Crystal & Space group & System & Functional & Result \\
\hline
cubic CsRbCdNiF$_6$ & F-43m & no spin & PBEsol & theoretical E$_g$ 0.00 eV \\
rhombohedral Ga$_2$SeTe$_2$ & R3m & - & BEEF-vdW & mean density of states in a window of roughly ±0.2 eV centred on E$_F$ 0.389 states/eV per atom \\
hexagonal CoPdS$_2$ & P-6m2 & - & PBEsol & Θ$_D$ (elastic) 358.8 K \\
orthorhombic Al$_2$TiN$_3$ & Cmmm & - & r2SCAN & volume 8.8 Å³/atom \\